Calculated properties

uncovered cubic TaN(100) in a distorted form, reaction [C6H6N]* + Ta(NMe2)5 → NMe2* + [C6H6N]Ta(NMe2)4* (Ta(NMe2)5 = pentakis(dimethylamido)tantalum) at a full inhibitor layer of aniline (bound by aniline → C6H6N* + ½ H2; 3.9 per nm²), less one molecule per cell,, 1.54 nm² cell by rev-vdW-DF2//r2SCAN+rVV10 (remark: not checked against measurements; from a constrained structure, not a true saddle; its electronic state is in doubt; the ideal slab's distortion is peculiar to this cell) -> transition-state energy (relative to the separated reactants) 5.30 eV, activation barrier (from the adsorbed state) 6.16 eV
a-HfO$_2$ (6.7 OH/nm²), reaction O-H* + LaCp3 → O-La(C5H5)2* + CpH (LaCp3 = tris(cyclopentadienyl)lanthanum) at a full inhibitor layer of aniline (bound by aniline + OH* → C6H6N* + H2O; 4.2 per nm²), 1.19 nm² cell by HSE06-D3(BJ)//r2SCAN+rVV10 (remark: not checked against measurements; a surface atom is drawn up, over an unknown barrier; an unconfirmed saddle; one patch of a glass that a learned potential made) -> transition-state energy (relative to the separated reactants) 2.14 eV, activation barrier (from the adsorbed state) 3.06 eV, shift of the transition-state energy by the inhibitor (inhibited less uninhibited surface, each at its best site) 3.47 eV
OH-terminated disordered RuO$_2$ layer on Ru(0001) at 3.8 OH/nm², modelling native ruthenium oxide, reaction Mo(NtBu)2(NMe2)2 → C12H29MoN4* + H* (by C-H scission; Mo(NtBu)2(NMe2)2 = bis(tert-butylimido)bis(dimethylamido)molybdenum), 1.57 nm² cell by RPBE//r2SCAN+rVV10 (remark: r2SCAN+rVV10 missed its lab check on barriers; its electronic state is in doubt; one patch of a glass that a learned potential made) -> transition-state energy (relative to the separated reactants) 1.82 eV
W(110) (clean surface), reaction HfCp(NMe2)3 → Hf(C5H5)(NMe2)2* + NMe2* (HfCp(NMe2)3 = (cyclopentadienyl)tris(dimethylamido)hafnium) at a full inhibitor layer of (dimethylamino)dimethyl(octyl)silane (bound by SiMe2(nOct)(NMe2) → SiC11H26N* + CH3*; 1.3 per nm²), 1.48 nm² cell by rev-vdW-DF2//r2SCAN+rVV10 (remark: not checked against measurements; an unconfirmed saddle; the inhibitors move aside, over an unknown barrier) -> transition-state energy (relative to the separated reactants) 1.09 eV, activation barrier (from the adsorbed state) 1.92 eV, shift of the transition-state energy by the inhibitor (inhibited less uninhibited surface, each at its best site) 3.47 eV
Cu(111) (clean surface), reaction [C6H6N]* + Ta(NtBu)(NMe2)3 → NMe2* + [C6H6N]Ta(NtBu)(NMe2)2 (Ta(NtBu)(NMe2)3 = (tert-butylimido)tris(dimethylamido)tantalum) at a full inhibitor layer of aniline (bound by aniline → C6H6N* + ½ H2; 5.4 per nm²), 1.48 nm² cell by rev-vdW-DF2//r2SCAN+rVV10 (remark: not checked against measurements; a surface atom is drawn up, over an unknown barrier; an inhibitor lifts off the surface, over an unknown barrier; from a constrained structure, not a true saddle; the products lie above the transition state) -> transition-state energy (relative to the separated reactants) 1.05 eV
amorphous WO3 with 4.1 OH per nm² (a model of tungsten's native oxide), carrying the product of O-H* + Ru(EtCp)(dmpd) → O-Ru(EtCp)* + Hdmpd, reaction Ru(EtCp)* + H2 → RuH(EtCp)* + H* (with that H on an atom that held the fragment), 1.46 nm² cell by optB88-vdW//r2SCAN+rVV10 (remark: not checked against measurements; one patch of a glass that a learned potential made; the precursor's own reaction is doubtful; the reference surface relaxed to a lower form) -> transition-state energy (relative to the separated reactants) 0.91 eV, reaction energy (from the separated reactants to the adsorbed products) 0.35 eV
amorphous Si$_3$N$_4$, surface groups: 4.3 NH$_2$/nm² + 4.3 NH/nm², reaction [C6H5O]* + Hf(NMe2)4 → NMe2* + [C6H5O]Hf(NMe2)3 (Hf(NMe2)4 = tetrakis(dimethylamido)hafnium) at a full inhibitor layer of phenol (bound by phenol → C6H5O* + H*; 1.7 per nm²), less one molecule per cell,, 1.16 nm² cell by ωB97M-V//r2SCAN+rVV10 (remark: not checked against measurements; from a constrained structure, not a true saddle; its edge-sharing tetrahedra may be unusually reactive; one patch of a glass that a learned potential made; the slab has a lower form) -> transition-state energy (relative to the separated reactants) -0.04 eV, activation barrier (from the adsorbed state) 1.18 eV
amorphous MoO3 with 4.1 OH per nm² (a model of molybdenum's native oxide), carrying the product of Mo(cht)(CO)3 → Mo(cht)(CO)2* + CO, reaction Mo(cht)(CO)2* + H2 → MoH(cht)(CO)2* + H* (with that H on an atom that held the fragment), 1.46 nm² cell by optB88-vdW//r2SCAN+rVV10 (remark: not checked against measurements; a higher saddle may lie on the way; a lower path may exist; a spin crossing wasn't calculated; one patch of a glass that a learned potential made; the precursor's own reaction is doubtful; the reference surface relaxed to a lower form; the surface rearranged as it relaxed) -> transition-state energy (relative to the separated reactants) 1.74 eV